Computed values

r2SCAN run on monoclinic Cs₂SiB₄O₉ (C2) finished: average volume per atom = 14.2 Å^3/atom
HSE06 run on monoclinic LuYO₂(O₂) (Cm) finished: calculated minimum direct energy gap = 5.93 eV, calculated band gap with SOC = 5.82 eV
r2SCANh run on tetragonal AgAl₃As₂Te₂ (P-4m2) finished: calculated bandgap energy = 1.67 eV
a photodiode's simulation (drift-diffusion, with HSE06's gap and carriers and r2SCAN+rVV10's spectrum) run on rhombohedral YInSe₃ (R3m) finished: efficiency-bandwidth product = 0.00 GHz, QE at 980 nm = 0.00 %
HSE06 run on orthorhombic SmScSe₃ (Pnma) (remark: 4f moments left out) finished: magnetic moment = 0.00 μB/atom
r2SCAN, from the optical spectrum run on orthorhombic Sc₃NiC₄ (Immm) finished: Drude plasma frequency = 2.65 eV
Boltzmann equation in the hybrid HSE06, with Hg's mass set to 112.4 run on HgCdSeS (R3m), temperature: 300, mass of: Hg, mass: 112.4 finished: off-diagonal share of the phonon thermal conductivity at 300 K in an HSE06 BTE calculation with the mass of one atomic species changed = 2.96 %, relative contribution of four-phonon processes to the scattering of heat-carrying modes at 300 K, from the HSE06 Boltzmann transport equation with the atomic mass of one element modified = 40.9 %, κL-weighted median phonon MFP at 300 K (HSE06 BTE, one element's atomic mass modified) = 49.4 nm, a-axis phonon thermal conductivity κph at T = 300 K from HSE06 Boltzmann transport with one element's mass artificially changed = 2.82 W m⁻¹ K⁻¹, lattice thermal conductivity along the b axis at 300 K from the Boltzmann transport equation in HSE06 with the atomic mass of one element changed = 2.82 W m⁻¹ K⁻¹, c-axis lattice thermal conductivity κl at T = 300 K from Boltzmann transport with the HSE06 hybrid functional and a modified mass for one element = 2.56 W m⁻¹ K⁻¹
r2SCAN+U run on delafossite CuAlO₂ (R-3m) finished: magnetic moment = 0.00 μB/atom
r2SCAN run on tetragonal Fe₂CoB₂ (P4/mbm) finished: calculated bandgap energy = 0.00 eV
PBEsol run on B20 RhSn finished: B0 = 167 GPa
PBEsol, with HSE06's band energies run on tetragonal LiPN₂ (I-42d) finished: hole transport lifetime τtr = 37 fs, μh along c (tetragonal, trigonal or hexagonal) = 57 cm²/Vs, hole mobility along the highest-mobility axis (full matrix elements) = 57 cm²/Vs, thermopower magnitude at a hole density of 10¹⁸ cm⁻³ from the same model = 590 μV/K, hole density-of-states effective mass (HSE06 bands) = 3.23 mₑ, in-plane (basal) mobility of electrons in a uniaxial crystal = 310 cm²/Vs
Boltzmann equation in r2SCAN+rVV10, with Hg's mass set to 112.4 run on tetragonal ordered Mg₀.₂₅Hg₀.₅Cd₀.₂₅S (I-42m), temperature: 300, mass of: Hg, mass: 112.4 finished: off-diagonal share of the phonon thermal conductivity at 300 K from r2SCAN Boltzmann transport with one atomic species assigned a different mass = 13.50 %, four-phonon scattering fraction for heat-carrying modes at 300 K from the Boltzmann transport equation with r2SCAN and an altered atomic mass for one element = 44.1 %, mean free path Λ50 at which the normalized cumulative κ_lat reaches 0.5 (r²SCAN BTE, one element's mass modified, T = 300 K) = 13.3 nm, lattice thermal conductivity along the a axis at 300 K from the Boltzmann transport equation in r2SCAN with the atomic mass of one element changed = 1.12 W m⁻¹ K⁻¹, b-axis lattice thermal conductivity at 300 K (BTE, r2SCAN) with the atomic mass of one element changed = 1.12 W m⁻¹ K⁻¹, lattice thermal conductivity along the c axis at 300 K (BTE, r2SCAN, one element's mass modified) = 0.79 W m⁻¹ K⁻¹